Relaxed structures from a DFT study of In on Hf's site next to interstitial H in HfO2 (P21/c)

They can include metastable forms and reference structures, such as a clean host or a free molecule. Learned potentials proposed many of the starting structures, and made any amorphous part.

A periodic cell (HHf47InO96, charge +1, net moment 1 μB), relaxed in HSE06:
145
Lattice="-4.2463 10.3485 -5.2284 4.2463 10.3485 5.2284 11.134 -5.1742 -5.2284" pbc="T T T"
Hf 7.781 7.544 -8.935
O 6.213 6.432 -7.961
O 6.679 3.913 -7.729
O 6.69 9.087 -7.735
O 8.522 1.674 -7.064
O 3.419 6.881 -7.062
O 8.537 6.868 -7.056
Hf 5.113 2.806 -6.754
Hf -0.003 7.977 -6.757
Hf 5.12 7.985 -6.754
Hf 7.333 0.21 -6.306
Hf 2.242 5.422 -6.306
Hf 7.34 5.384 -6.318
Hf 2.212 10.554 -6.308
Hf 7.333 10.554 -6.32
O 9.017 -0.954 -6.007
O 3.935 4.301 -6.02
O 9.049 4.289 -6.018
O -1.196 9.464 -6.028
O 3.924 9.467 -5.996
O 9.05 9.459 -6.027
O 10.897 -3.842 -5.352
O 10.885 1.297 -5.352
O 0.654 11.686 -5.366
O 5.77 1.329 -5.345
O 0.646 6.507 -5.344
O 5.776 6.507 -5.344
O 10.946 6.522 -5.306
O 5.766 11.677 -5.333
O 10.891 11.68 -5.345
O 6.249 3.842 -5.114
O 1.121 9.02 -5.121
O 6.246 9.02 -5.112
O 8.095 0.885 -4.447
O 2.973 6.07 -4.43
O 8.094 6.062 -4.436
O -2.167 11.233 -4.442
O 2.941 11.228 -4.366
O 8.083 11.229 -4.436
Hf 9.78 10.144 -4.151
Hf 9.802 15.314 -4.152
Hf 9.8 -0.226 -4.148
Hf 4.684 4.968 -4.142
Hf 9.794 4.951 -4.137
Hf -0.46 10.129 -4.143
Hf 4.668 10.135 -4.129
Hf 1.74 12.747 -3.754
Hf 6.9 2.37 -3.703
Hf 12.023 2.356 -3.697
Hf 6.899 7.549 -3.705
Hf 1.763 7.553 -3.698
Hf 11.937 7.617 -3.678
Hf 6.913 12.721 -3.71
Hf 12.013 12.722 -3.706
O 8.603 -1.687 -3.387
O 3.495 3.473 -3.416
O 8.607 3.468 -3.399
O -1.677 8.65 -3.409
O 8.619 8.639 -3.406
O 3.473 8.657 -3.384
O -1.636 13.818 -3.41
O 3.499 13.792 -3.374
O 8.608 13.83 -3.411
O 0.207 11.635 -2.788
O 10.45 1.246 -2.727
O 5.333 1.259 -2.736
O 0.2 6.408 -2.733
O 5.325 6.444 -2.727
O 10.441 6.435 -2.701
O 5.312 11.627 -2.711
O 10.442 11.595 -2.73
O 5.339 16.782 -2.729
O 0.62 9.037 -2.551
O 5.811 -1.251 -2.495
O 0.679 3.906 -2.51
O 5.81 3.925 -2.502
O 10.924 3.906 -2.494
O 5.802 9.106 -2.5
O 10.926 9.079 -2.49
O 0.699 14.256 -2.493
O 5.842 14.289 -2.502
O 12.848 6.771 -1.934
O 2.534 1.71 -1.82
O 7.642 1.698 -1.809
O 12.769 1.697 -1.813
O 2.502 6.912 -1.798
O 7.636 6.884 -1.814
O 7.635 12.065 -1.82
O 2.538 17.217 -1.828
O 2.438 12.2 -1.617
Hf -0.859 2.81 -1.545
Hf 4.236 2.806 -1.54
Hf 9.348 2.791 -1.524
Hf -0.921 7.953 -1.532
Hf 4.22 7.995 -1.519
Hf 9.337 7.968 -1.51
Hf -0.898 13.134 -1.54
Hf 4.374 13.194 -1.513
H 2.021 12.946 -1.158
Hf 1.345 0.216 -1.08
Hf 1.335 5.391 -1.092
Hf 6.454 5.394 -1.095
Hf 11.561 5.35 -1.086
In 1.266 10.414 -1.099
Hf 6.469 10.56 -1.082
Hf 1.332 15.761 -1.093
O 3.055 4.305 -0.803
O 8.165 4.285 -0.785
O 13.281 4.272 -0.789
O 8.176 9.478 -0.797
O 3.033 14.599 -0.79
O 3.108 9.541 -0.742
O 4.887 6.507 -0.114
O 10.01 6.494 -0.11
O 4.902 11.696 -0.099
O 0.241 3.838 0.099
O 5.363 3.844 0.112
O 10.491 3.845 0.115
O 0.192 8.956 0.138
O 5.399 9.011 0.124
O 10.483 9.011 0.117
O 0.239 14.21 0.1
O 5.383 14.208 0.105
O 0.228 19.371 0.109
O 12.359 6.101 0.736
O 2.073 6.045 0.795
O 7.203 6.039 0.795
O 7.211 11.223 0.8
O 2.085 16.419 0.772
Hf 3.782 4.968 1.085
Hf 8.908 4.955 1.089
Hf 3.87 10.093 1.133
Hf 8.924 10.135 1.094
O 2.093 11.231 1.114
Hf 3.779 15.309 1.083
Hf 6.037 7.531 1.528
Hf 11.149 7.551 1.523
Hf 6.042 12.72 1.532
O 2.624 8.618 1.816
O 7.746 8.632 1.813
O 2.574 13.85 1.835
O 4.454 6.422 2.504
O 4.487 11.596 2.508
O 4.94 9.077 2.733
Hf 3.34 7.971 3.703

A periodic cell (HHf47InO96), relaxed in HSE06:
145
Lattice="-4.2463 10.3485 -5.2284 4.2463 10.3485 5.2284 11.134 -5.1742 -5.2284" pbc="T T T"
Hf 7.782 7.545 -8.934
O 6.205 6.434 -7.959
O 6.678 3.917 -7.73
O 6.692 9.093 -7.731
O 8.516 1.697 -7.057
O 8.521 6.876 -7.051
O 3.402 6.912 -7.037
Hf 5.112 2.798 -6.758
Hf -0.01 7.982 -6.755
Hf 5.124 7.987 -6.756
Hf 7.337 0.211 -6.316
Hf 2.24 5.427 -6.306
Hf 7.336 5.385 -6.317
Hf 2.214 10.56 -6.313
Hf 7.349 10.553 -6.314
O 9.052 -0.879 -6.021
O 3.941 4.311 -6.036
O 9.036 4.287 -6.023
O -1.197 9.472 -6.028
O 3.936 9.487 -6.018
O 9.068 9.459 -6.027
O 0.653 11.69 -5.371
O 10.891 -3.85 -5.342
O 5.769 1.329 -5.348
O 10.888 1.302 -5.349
O 0.643 6.512 -5.339
O 5.765 6.509 -5.347
O 10.845 6.51 -5.313
O 5.777 11.674 -5.336
O 10.899 11.673 -5.349
O 6.243 3.838 -5.114
O 1.122 9.027 -5.119
O 6.249 9.017 -5.117
O 8.084 0.879 -4.43
O 8.067 6.041 -4.425
O 2.963 6.057 -4.425
O -2.171 11.231 -4.44
O 2.942 11.225 -4.373
O 8.093 11.21 -4.427
Hf 9.801 -0.214 -4.147
Hf 4.681 4.965 -4.145
Hf 9.793 4.96 -4.141
Hf -0.455 10.138 -4.135
Hf 4.671 10.133 -4.135
Hf 9.812 10.118 -4.148
Hf 9.801 15.31 -4.143
Hf 1.745 12.751 -3.761
Hf 6.903 2.373 -3.699
Hf 12.017 2.361 -3.694
Hf 6.903 7.547 -3.705
Hf 12.017 7.525 -3.681
Hf 1.763 7.558 -3.693
Hf 6.921 12.711 -3.716
Hf 12.02 12.72 -3.706
O 8.618 -1.707 -3.41
O 3.492 3.467 -3.422
O 8.609 3.462 -3.398
O -1.665 8.649 -3.413
O 3.494 8.629 -3.421
O 8.622 8.631 -3.415
O -1.639 13.818 -3.413
O 3.511 13.804 -3.397
O 8.625 13.798 -3.425
O 0.203 11.651 -2.794
O 5.333 1.257 -2.737
O 10.451 1.252 -2.723
O 0.194 6.415 -2.73
O 5.338 6.43 -2.734
O 10.445 6.422 -2.707
O 5.314 11.623 -2.719
O 10.448 11.6 -2.735
O 5.334 16.785 -2.724
O 5.811 -1.249 -2.497
O 0.684 3.913 -2.509
O 5.805 3.922 -2.501
O 10.93 3.915 -2.487
O 0.632 9.057 -2.535
O 5.811 9.103 -2.508
O 10.926 9.093 -2.499
O 0.699 14.264 -2.5
O 5.851 14.292 -2.504
O 2.524 1.707 -1.823
O 7.639 1.713 -1.798
O 12.772 1.705 -1.807
O 2.507 6.898 -1.808
O 7.643 6.893 -1.813
O 12.756 6.897 -1.783
O 7.631 12.067 -1.815
O 2.529 17.225 -1.821
O 2.458 12.21 -1.703
Hf -0.898 2.801 -1.526
Hf 4.23 2.807 -1.544
Hf 9.36 2.801 -1.522
Hf -0.914 7.967 -1.529
Hf 4.234 7.983 -1.528
Hf 9.362 7.975 -1.525
Hf -0.89 13.119 -1.53
Hf 4.38 13.2 -1.528
H 2.05 12.909 -1.171
Hf 1.333 0.213 -1.087
Hf 1.328 5.388 -1.094
Hf 6.461 5.4 -1.094
Hf 11.582 5.385 -1.079
Hf 6.465 10.552 -1.076
Hf 1.334 15.752 -1.092
In 1.296 10.443 -1.042
O 3.052 4.302 -0.803
O 8.172 4.299 -0.794
O 13.301 4.3 -0.8
O 3.142 9.502 -0.809
O 8.184 9.478 -0.801
O 3.043 14.6 -0.794
O 4.888 6.508 -0.115
O 10.011 6.506 -0.106
O 4.91 11.709 -0.112
O 0.238 3.834 0.107
O 10.487 3.839 0.118
O 5.361 3.851 0.106
O 0.179 8.95 0.141
O 5.399 9.022 0.123
O 10.493 9.015 0.116
O 0.268 14.175 0.104
O 5.387 14.213 0.102
O 0.233 19.363 0.11
O 2.071 6.047 0.798
O 12.322 6.039 0.816
O 7.202 6.052 0.796
O 7.211 11.224 0.802
O 2.085 16.405 0.784
O 2.095 11.247 0.861
Hf 3.779 4.967 1.087
Hf 8.915 4.965 1.082
Hf 3.786 10.14 1.089
Hf 8.925 10.135 1.088
Hf 3.786 15.303 1.091
Hf 11.149 7.55 1.527
Hf 6.022 7.552 1.525
Hf 6.026 12.718 1.534
O 2.606 8.631 1.809
O 7.744 8.636 1.816
O 2.599 13.825 1.832
O 4.449 6.429 2.5
O 4.456 11.607 2.506
O 4.924 9.088 2.73
Hf 3.348 7.979 3.697

A periodic cell (HHf47InO96, charge -2), relaxed in HSE06:
145
Lattice="-4.2463 10.3485 -5.2284 4.2463 10.3485 5.2284 11.134 -5.1742 -5.2284" pbc="T T T"
In 7.823 7.583 -8.921
O 6.187 6.451 -7.914
O 6.691 3.949 -7.716
O 6.668 9.15 -7.706
O 8.806 6.635 -7.174
O 8.523 1.695 -7.041
O 3.396 6.886 -7.028
Hf -0.012 7.978 -6.752
Hf 5.133 2.837 -6.747
Hf 5.183 7.955 -6.713
Hf 7.333 0.207 -6.313
Hf 2.222 5.4 -6.302
Hf 7.374 5.537 -6.267
Hf 2.218 10.555 -6.313
Hf 7.332 10.568 -6.308
O 9.027 -0.903 -6.013
O 3.886 4.259 -6
O 9.041 4.261 -5.97
O -1.205 9.442 -6.033
O 9.045 9.443 -6.027
O 3.908 9.462 -6.013
H 7.32 7.471 -5.834
O 10.837 -3.899 -5.412
O 5.767 1.323 -5.351
O 0.641 11.683 -5.355
O 10.889 1.334 -5.336
O 5.537 6.433 -5.27
O 0.623 6.51 -5.343
O 10.915 6.493 -5.329
O 5.773 11.708 -5.334
O 10.891 11.674 -5.346
O 6.219 3.827 -5.098
O 1.106 9.022 -5.102
O 6.167 9.117 -5.068
O -2.145 11.212 -4.53
O 8.076 0.868 -4.428
O 2.894 6.012 -4.388
O 2.951 11.25 -4.44
O 8.1 11.237 -4.43
O 8.031 5.917 -4.312
Hf 9.803 10.125 -4.15
Hf 9.798 -0.233 -4.128
Hf 4.659 4.95 -4.115
Hf 9.802 4.928 -4.125
Hf 4.642 10.147 -4.12
Hf -0.488 10.155 -4.143
Hf 9.836 15.341 -4.121
Hf 6.898 7.542 -3.817
Hf 6.898 2.372 -3.708
Hf 12.026 2.363 -3.7
Hf 1.753 7.546 -3.687
Hf 12.023 7.538 -3.702
Hf 1.78 12.737 -3.708
Hf 6.919 12.733 -3.694
Hf 12.018 12.733 -3.685
O 8.615 -1.706 -3.38
O 3.472 3.438 -3.398
O 8.635 3.417 -3.401
O -1.644 8.641 -3.394
O 3.464 8.643 -3.401
O 8.619 8.618 -3.449
O 3.503 13.825 -3.411
O 8.619 13.841 -3.398
O -1.554 13.856 -3.388
O 5.33 1.252 -2.74
O 10.452 1.273 -2.725
O 0.192 6.421 -2.72
O 5.32 6.431 -2.71
O 10.451 6.427 -2.729
O 0.277 11.601 -2.745
O 5.338 11.622 -2.729
O 10.455 11.607 -2.732
O 5.329 16.783 -2.73
O 5.797 -1.256 -2.496
O 0.675 3.91 -2.506
O 5.801 3.912 -2.488
O 10.935 3.918 -2.487
O 0.664 9.087 -2.476
O 5.792 9.099 -2.499
O 10.918 9.09 -2.503
O 0.731 14.27 -2.488
O 5.812 14.277 -2.494
O 2.522 1.691 -1.847
O 7.637 1.711 -1.807
O 12.778 1.699 -1.82
O 2.511 6.888 -1.805
O 7.636 6.899 -1.835
O 12.764 6.875 -1.826
O 2.549 12.053 -1.816
O 7.66 12.055 -1.825
O 2.524 17.221 -1.829
Hf -0.895 2.792 -1.519
Hf 4.224 2.796 -1.525
Hf 9.356 2.797 -1.518
Hf -0.912 7.991 -1.507
Hf 4.245 7.969 -1.537
Hf 9.342 7.961 -1.543
Hf -0.877 13.135 -1.549
Hf 4.243 13.159 -1.526
Hf 1.328 0.223 -1.095
Hf 1.321 5.381 -1.082
Hf 6.468 5.409 -1.106
Hf 11.592 5.389 -1.074
Hf 1.344 10.564 -1.091
Hf 6.468 10.565 -1.104
Hf 1.335 15.741 -1.083
O 3.046 4.296 -0.801
O 8.182 4.308 -0.804
O 13.287 4.276 -0.778
O 3.055 9.467 -0.796
O 8.182 9.472 -0.813
O 3.047 14.647 -0.791
O 4.902 6.518 -0.114
O 10.016 6.508 -0.117
O 4.897 11.674 -0.129
O 0.205 3.86 0.081
O 5.37 3.852 0.112
O 10.494 3.858 0.125
O 0.257 9.013 0.128
O 5.372 9.019 0.114
O 10.488 9.012 0.121
O 0.247 14.193 0.122
O 5.347 14.185 0.116
O 0.235 19.352 0.117
O 2.082 6.059 0.79
O 7.212 6.062 0.786
O 12.335 6.059 0.803
O 2.096 11.235 0.793
O 7.207 11.218 0.782
O 2.076 16.412 0.799
Hf 3.806 4.966 1.085
Hf 8.928 4.971 1.087
Hf 3.797 10.127 1.081
Hf 8.923 10.131 1.08
Hf 3.788 15.306 1.093
Hf 6.021 7.548 1.526
Hf 11.167 7.551 1.548
Hf 6.018 12.712 1.516
O 2.602 8.647 1.825
O 7.733 8.641 1.81
O 2.596 13.821 1.822
O 4.45 6.432 2.502
O 4.448 11.605 2.473
O 4.918 9.08 2.722
Hf 3.347 7.982 3.71

A periodic cell (HHf47InO96, charge +1, net moment 1 μB), relaxed in DD-r2SCAN (22% exact exchange):
145
Lattice="-4.2408 10.328 -5.2028 4.2408 10.328 5.2028 11.0645 -5.164 -5.2028" pbc="T T T"
Hf 7.715 7.535 -8.891
O 6.153 6.42 -7.914
O 6.631 3.911 -7.694
O 6.641 9.075 -7.7
O 8.441 1.699 -7.007
O 3.362 6.896 -7
O 8.461 6.878 -7
Hf 5.071 2.799 -6.719
Hf -0.02 7.959 -6.723
Hf 5.077 7.967 -6.718
Hf 7.276 0.212 -6.271
Hf 2.21 5.408 -6.275
Hf 7.285 5.373 -6.285
Hf 2.182 10.533 -6.277
Hf 7.278 10.534 -6.29
O 8.972 -0.917 -5.996
O 3.915 4.317 -6.01
O 9.007 4.307 -6.008
O -1.193 9.469 -6.018
O 3.902 9.473 -5.985
O 9.003 9.464 -6.014
O 10.819 -3.831 -5.318
O 5.718 1.332 -5.309
O 10.81 1.301 -5.319
O 0.619 6.495 -5.311
O 5.725 6.498 -5.31
O 10.889 6.511 -5.274
O 0.627 11.665 -5.332
O 5.715 11.657 -5.303
O 10.814 11.662 -5.312
O 6.211 3.834 -5.092
O 1.108 9 -5.102
O 6.207 9.001 -5.091
O 8.026 0.866 -4.401
O 2.928 6.033 -4.387
O 8.029 6.033 -4.394
O -2.185 11.192 -4.401
O 8.013 11.186 -4.394
O 2.898 11.186 -4.323
Hf 9.742 -0.218 -4.125
Hf 9.74 4.947 -4.117
Hf 4.65 4.962 -4.119
Hf -0.469 10.112 -4.125
Hf 4.635 10.12 -4.108
Hf 9.72 10.13 -4.127
Hf 9.743 15.288 -4.126
Hf 6.855 2.372 -3.68
Hf 11.954 2.36 -3.68
Hf 1.741 7.539 -3.681
Hf 6.853 7.539 -3.685
Hf 1.72 12.725 -3.733
Hf 6.867 12.702 -3.693
Hf 11.941 12.702 -3.686
Hf 11.862 7.611 -3.647
O 8.567 -1.705 -3.389
O 3.483 3.443 -3.418
O 8.572 3.445 -3.4
O -1.665 8.613 -3.412
O 3.459 8.619 -3.385
O 8.581 8.603 -3.406
O 3.483 13.745 -3.372
O -1.622 13.771 -3.409
O 8.573 13.778 -3.412
O 0.195 11.607 -2.762
O 10.387 1.248 -2.709
O 5.292 1.256 -2.713
O 0.182 6.393 -2.713
O 5.283 6.43 -2.707
O 10.368 6.424 -2.686
O 5.273 11.602 -2.694
O 10.375 11.573 -2.708
O 5.297 16.746 -2.709
O 5.782 -1.243 -2.487
O 0.668 3.898 -2.501
O 5.779 3.921 -2.493
O 10.874 3.909 -2.487
O 0.614 9.019 -2.548
O 5.771 9.091 -2.492
O 10.867 9.071 -2.48
O 0.695 14.228 -2.482
O 5.81 14.262 -2.493
O 12.746 6.798 -1.89
O 2.496 1.73 -1.79
O 7.586 1.721 -1.778
O 12.688 1.719 -1.786
O 2.468 6.918 -1.77
O 7.575 6.896 -1.782
O 7.577 12.067 -1.789
O 2.506 17.204 -1.798
O 2.413 12.185 -1.587
Hf -0.874 2.796 -1.534
Hf 4.21 2.797 -1.53
Hf 9.304 2.788 -1.516
Hf -0.919 7.936 -1.523
Hf 4.194 7.974 -1.512
Hf 9.287 7.951 -1.499
Hf -0.898 13.106 -1.528
Hf 4.346 13.165 -1.505
Hf 1.331 0.213 -1.074
Hf 1.319 5.375 -1.086
Hf 6.417 5.381 -1.088
Hf 11.51 5.352 -1.081
In 1.256 10.392 -1.114
Hf 6.436 10.539 -1.08
H 1.99 12.924 -1.134
Hf 1.319 15.729 -1.084
O 3.05 4.318 -0.817
O 8.137 4.299 -0.798
O 13.232 4.289 -0.801
O 3.1 9.541 -0.754
O 8.151 9.486 -0.812
O 3.03 14.593 -0.803
O 4.856 6.496 -0.106
O 9.955 6.487 -0.102
O 4.872 11.674 -0.094
O 0.244 3.83 0.097
O 5.341 3.835 0.107
O 10.445 3.835 0.111
O 0.205 8.943 0.128
O 5.383 8.987 0.115
O 10.439 8.994 0.114
O 0.243 14.182 0.099
O 5.363 14.177 0.101
O 0.235 19.332 0.104
O 2.05 6.015 0.811
O 7.155 6.003 0.812
O 12.279 6.059 0.771
O 7.158 11.177 0.819
O 2.061 16.365 0.791
Hf 8.872 4.948 1.084
Hf 3.767 4.962 1.081
Hf 3.875 10.067 1.119
Hf 8.884 10.12 1.091
O 2.079 11.187 1.104
Hf 3.766 15.281 1.08
Hf 6.014 7.515 1.522
Hf 11.097 7.541 1.519
Hf 6.012 12.7 1.527
O 2.633 8.591 1.791
O 7.731 8.591 1.784
O 2.579 13.795 1.801
O 4.433 6.408 2.498
O 4.457 11.566 2.499
O 4.938 9.058 2.714
Hf 3.337 7.956 3.687

A periodic cell (HHf47InO96), relaxed in DD-r2SCAN (22% exact exchange):
145
Lattice="-4.2408 10.328 -5.2028 4.2408 10.328 5.2028 11.0645 -5.164 -5.2028" pbc="T T T"
Hf 7.715 7.533 -8.889
O 6.143 6.418 -7.913
O 6.628 3.911 -7.696
O 6.642 9.077 -7.697
O 8.437 1.714 -7.002
O 3.347 6.918 -6.983
O 8.442 6.884 -6.996
Hf 5.068 2.789 -6.723
Hf -0.029 7.962 -6.72
Hf 5.079 7.967 -6.721
Hf 7.279 0.207 -6.284
Hf 2.207 5.411 -6.274
Hf 7.278 5.37 -6.284
Hf 2.181 10.535 -6.281
Hf 7.292 10.529 -6.283
O 9.003 -0.857 -6.008
O 3.917 4.322 -6.024
O 8.988 4.299 -6.011
O -1.196 9.473 -6.015
O 3.912 9.488 -6.005
O 9.019 9.462 -6.014
O 10.815 -3.84 -5.31
O 5.717 1.328 -5.315
O 10.812 1.302 -5.316
O 0.616 6.5 -5.307
O 5.713 6.497 -5.314
O 10.771 6.499 -5.283
O 0.626 11.667 -5.336
O 5.725 11.652 -5.304
O 10.821 11.651 -5.317
O 6.202 3.828 -5.093
O 1.107 9.005 -5.099
O 6.208 8.996 -5.095
O 8.015 0.855 -4.387
O 2.919 6.022 -4.383
O 8 6.008 -4.384
O -2.189 11.187 -4.398
O 8.024 11.166 -4.385
O 2.901 11.182 -4.333
Hf 9.741 -0.212 -4.125
Hf 4.646 4.957 -4.122
Hf 9.735 4.953 -4.12
Hf -0.464 10.12 -4.113
Hf 4.636 10.115 -4.113
Hf 9.752 10.101 -4.125
Hf 9.741 15.282 -4.12
Hf 6.855 2.371 -3.68
Hf 11.945 2.36 -3.677
Hf 1.74 7.545 -3.674
Hf 6.855 7.535 -3.686
Hf 11.943 7.512 -3.662
Hf 1.724 12.725 -3.74
Hf 6.873 12.688 -3.698
Hf 11.947 12.697 -3.686
O 8.579 -1.727 -3.411
O 3.479 3.438 -3.422
O 8.571 3.434 -3.399
O -1.654 8.611 -3.414
O 3.481 8.589 -3.422
O 8.583 8.592 -3.415
O 8.586 13.749 -3.425
O -1.627 13.768 -3.414
O 3.494 13.756 -3.395
O 0.19 11.622 -2.767
O 10.384 1.247 -2.703
O 5.291 1.252 -2.716
O 0.177 6.4 -2.71
O 5.295 6.414 -2.714
O 10.378 6.406 -2.688
O 5.274 11.595 -2.701
O 10.38 11.574 -2.714
O 5.291 16.747 -2.705
O 5.78 -1.246 -2.49
O 0.677 3.907 -2.5
O 5.774 3.915 -2.492
O 10.875 3.908 -2.48
O 0.627 9.04 -2.526
O 5.78 9.086 -2.499
O 10.87 9.076 -2.49
O 0.693 14.237 -2.491
O 5.817 14.264 -2.496
O 2.49 1.724 -1.794
O 7.579 1.73 -1.77
O 12.688 1.723 -1.779
O 2.473 6.905 -1.779
O 7.583 6.899 -1.784
O 12.672 6.903 -1.755
O 7.572 12.064 -1.786
O 2.495 17.211 -1.793
O 2.43 12.197 -1.676
Hf -0.899 2.791 -1.518
Hf 4.205 2.797 -1.534
Hf 9.31 2.791 -1.514
Hf -0.912 7.948 -1.52
Hf 4.207 7.965 -1.519
Hf 9.311 7.955 -1.515
Hf -0.892 13.09 -1.52
Hf 4.352 13.17 -1.519
H 2.018 12.892 -1.151
Hf 1.32 0.208 -1.081
Hf 1.315 5.374 -1.087
Hf 6.423 5.386 -1.088
Hf 11.519 5.37 -1.073
Hf 6.426 10.527 -1.071
Hf 1.32 15.718 -1.085
In 1.285 10.425 -1.041
O 3.047 4.313 -0.816
O 8.142 4.31 -0.806
O 13.247 4.312 -0.814
O 3.136 9.507 -0.827
O 8.155 9.48 -0.815
O 3.038 14.592 -0.806
O 4.856 6.497 -0.107
O 9.954 6.494 -0.099
O 4.877 11.687 -0.105
O 0.242 3.824 0.103
O 5.34 3.839 0.101
O 10.441 3.828 0.114
O 0.186 8.933 0.134
O 5.375 9 0.117
O 10.446 8.994 0.112
O 0.273 14.144 0.099
O 5.366 14.181 0.099
O 0.237 19.322 0.105
O 2.047 6.012 0.814
O 7.153 6.018 0.812
O 12.248 6.005 0.831
O 7.162 11.18 0.818
O 2.061 16.352 0.8
O 2.069 11.202 0.874
Hf 3.765 4.959 1.083
Hf 8.874 4.958 1.079
Hf 3.769 10.123 1.082
Hf 8.884 10.118 1.084
Hf 3.771 15.275 1.087
Hf 5.993 7.54 1.518
Hf 11.096 7.537 1.52
Hf 5.997 12.696 1.527
O 2.612 8.592 1.782
O 7.724 8.598 1.789
O 2.604 13.775 1.805
O 4.427 6.414 2.494
O 4.433 11.581 2.499
O 4.913 9.072 2.713
Hf 3.343 7.96 3.68

A periodic cell (HHf47InO96, charge -2), relaxed in DD-r2SCAN (22% exact exchange):
145
Lattice="-4.2408 10.328 -5.2028 4.2408 10.328 5.2028 11.0645 -5.164 -5.2028" pbc="T T T"
In 7.754 7.565 -8.883
O 6.133 6.439 -7.865
O 6.642 3.944 -7.682
O 6.618 9.122 -7.673
O 8.739 6.618 -7.147
O 8.447 1.709 -6.991
O 3.338 6.893 -6.979
Hf 5.09 2.827 -6.714
Hf 5.12 7.941 -6.686
Hf -0.033 7.958 -6.72
Hf 7.276 0.203 -6.283
Hf 2.187 5.383 -6.272
Hf 2.179 10.532 -6.284
Hf 7.274 10.537 -6.279
Hf 7.323 5.521 -6.226
O 8.979 -0.882 -6.003
O 3.862 4.273 -5.991
O -1.204 9.444 -6.026
O 8.995 9.439 -6.016
O 3.877 9.464 -6.005
O 8.987 4.262 -5.948
H 7.33 7.445 -5.741
O 10.763 -3.885 -5.375
O 5.716 1.323 -5.32
O 10.812 1.332 -5.304
O 0.597 6.499 -5.311
O 10.834 6.479 -5.299
O 0.612 11.663 -5.325
O 5.72 11.682 -5.302
O 10.814 11.652 -5.315
O 5.497 6.431 -5.249
O 6.179 3.818 -5.08
O 1.089 9.002 -5.083
O 6.12 9.091 -5.057
O -2.162 11.173 -4.5
O 8.008 0.843 -4.389
O 2.854 5.983 -4.352
O 2.906 11.204 -4.401
O 8.03 11.19 -4.391
O 7.955 5.865 -4.253
Hf 9.74 -0.232 -4.109
Hf 4.625 4.944 -4.098
Hf 9.741 4.918 -4.1
Hf -0.499 10.139 -4.123
Hf 4.609 10.129 -4.102
Hf 9.744 10.106 -4.13
Hf 9.779 15.314 -4.097
Hf 6.856 7.528 -3.799
Hf 6.852 2.37 -3.691
Hf 11.954 2.359 -3.682
Hf 1.731 7.534 -3.67
Hf 11.95 7.525 -3.685
Hf 1.757 12.713 -3.692
Hf 6.873 12.709 -3.677
Hf 11.945 12.711 -3.668
O 8.571 -1.723 -3.385
O 3.461 3.411 -3.405
O 8.603 3.377 -3.402
O -1.636 8.608 -3.393
O 3.451 8.605 -3.405
O 8.584 8.579 -3.448
O -1.547 13.806 -3.394
O 3.489 13.774 -3.414
O 8.582 13.791 -3.401
O 5.287 1.247 -2.723
O 10.387 1.26 -2.705
O 0.174 6.406 -2.702
O 5.278 6.414 -2.695
O 10.386 6.41 -2.708
O 0.264 11.574 -2.728
O 5.296 11.595 -2.711
O 10.388 11.581 -2.714
O 5.284 16.745 -2.713
O 5.764 -1.253 -2.491
O 0.67 3.904 -2.501
O 5.771 3.905 -2.484
O 10.88 3.909 -2.479
O 0.658 9.069 -2.47
O 5.763 9.081 -2.496
O 10.865 9.073 -2.496
O 0.723 14.242 -2.483
O 5.781 14.249 -2.489
O 2.488 1.71 -1.824
O 7.575 1.728 -1.779
O 12.695 1.712 -1.793
O 2.478 6.894 -1.781
O 7.578 6.908 -1.802
O 12.682 6.88 -1.8
O 2.515 12.049 -1.789
O 7.602 12.051 -1.798
O 2.49 17.206 -1.804
Hf -0.894 2.784 -1.512
Hf 4.2 2.788 -1.52
Hf 9.306 2.785 -1.509
Hf 4.221 7.949 -1.533
Hf 9.293 7.942 -1.534
Hf -0.911 7.97 -1.499
Hf -0.88 13.102 -1.546
Hf 4.217 13.128 -1.52
Hf 1.315 0.22 -1.092
Hf 1.309 5.367 -1.079
Hf 6.431 5.394 -1.104
Hf 11.532 5.373 -1.069
Hf 1.331 10.538 -1.086
Hf 6.43 10.539 -1.101
Hf 1.321 15.705 -1.079
O 3.042 4.307 -0.818
O 8.154 4.318 -0.821
O 13.234 4.287 -0.792
O 3.051 9.468 -0.811
O 8.154 9.475 -0.829
O 3.043 14.638 -0.807
O 4.87 6.506 -0.111
O 9.96 6.495 -0.11
O 4.864 11.652 -0.124
O 0.21 3.85 0.075
O 5.35 3.842 0.104
O 10.448 3.844 0.119
O 0.262 8.991 0.122
O 5.351 8.998 0.105
O 10.44 8.991 0.113
O 0.251 14.161 0.114
O 5.327 14.156 0.108
O 0.239 19.313 0.111
O 2.059 6.027 0.802
O 7.162 6.024 0.8
O 12.263 6.026 0.819
O 2.071 11.191 0.806
O 7.157 11.174 0.795
O 2.053 16.361 0.811
Hf 3.79 4.957 1.079
Hf 8.887 4.961 1.08
Hf 3.782 10.108 1.075
Hf 8.882 10.114 1.073
Hf 3.772 15.279 1.087
Hf 5.993 7.533 1.515
Hf 11.108 7.536 1.536
Hf 5.99 12.69 1.506
O 2.606 8.609 1.798
O 7.714 8.601 1.78
O 2.601 13.773 1.794
O 4.427 6.415 2.493
O 4.424 11.579 2.465
O 4.906 9.063 2.701
Hf 3.341 7.961 3.692
